Formula, Case, Functional, Remark, "Shift of the vacuum level from the unmodified surface, relative to the potential deep in the slab [eV]"
"Ge(100)-(2×1), with one H on each dimer atom, after replacing 1.6 H per nm² by Br", 1.28 nm² cell, RPBE//r²SCAN+rVV10, r2SCAN+rVV10 missed its lab check on level shifts, 0.53
"rearranged form of bare monoclinic ZrO2(001), after replacing 5.6 O per nm² by S", A = 1.07 nm² per surface cell, RPBE//r²SCAN+rVV10, "a rebuilt layer, which a real surface needn't reach", 0.91
"hydroxylated tetragonal SrTiO3(001) surface with SrO termination in reconstructed form, carrying OH that bridge two Sr and lattice OH, after 0.8 OH per nm² were exchanged for Cl", A = 1.21 nm² per surface cell, r²SCAN+rVV10, -, 0.72
"GaN (10-10) surface, bare before adsorption, with 8.1 × 10¹⁴ F atoms/cm² adsorbed", A = 0.99 nm² per surface cell, HSE06//r²SCAN+rVV10, "a rebuilt layer, which a real surface needn't reach", 1.96
"GaAs (110) surface, bare before adsorption, with 11.8 × 10¹⁴ Br atoms/cm² adsorbed", A = 1.35 nm² per surface cell, HSE06//r²SCAN+rVV10, "a rebuilt layer, which a real surface needn't reach; r2SCAN+rVV10 missed its lab check on level shifts", 0.81
geminally hydroxylated α-quartz SiO2(0001) (9.7 silanols per nm²) after 9.7 OH per nm² have been replaced with Cl, A = 1.44 nm² per surface cell, rev-vdW-DF2//r²SCAN+rVV10, "a rebuilt layer, which a real surface needn't reach", 0.41
"rearranged fluorinated (0001) surface of hexagonal La2O3, with F, after O → 2 F exchange at 2.5 O per nm²", A = 1.20 nm² per surface cell, r²SCAN+rVV10, "a rebuilt layer, which a real surface needn't reach", 0.17
"initially bare α-Al2O3(1-102), after replacing 0.8 O per nm² by 2 Cl each", 1.22 nm² cell, RPBE//r²SCAN+rVV10, -, 0.84
rutile SnO2(110) with 1.6 H/nm² adsorbed on the clean surface, A = 1.29 nm² per surface cell, RPBE//r²SCAN+rVV10, "electrons probably enter the slab's conduction band, so it's sensitive to the cell and method; sensitive to the slab's thickness", -1.42